{"formula": "LaYAl2O6 (lanthanum yttrium aluminum oxide)", "sg": "R32", "xc": "MACE-MPA-0 (machine-learned potential)", "lowest zone-center optical phonon frequency (negative if imaginary) [1/cm]": -76.39}
{"formula": "Ni2Cu intermetallic", "sg": "I4/mmm", "case": "+1% biaxial strain in the (001) plane", "xc": "DFT-PBEsol", "net spin moment [μ_B/atom]": 0.31}
{"formula": "ZrSe2 (zirconium selenide)", "case": "two-dimensional structure", "xc": "HSEsol", "electron affinity χ [eV]": 5.05}
{"formula": "ordered AlP0.5As0.25Sb0.25", "sg": "Pmm2", "case": "-3% biaxial strain in the (010) plane, other dimensions held", "xc": "DFT (r2SCAN)", "lowest zone-center optical phonon frequency (negative if imaginary) [1/cm]": 71.32}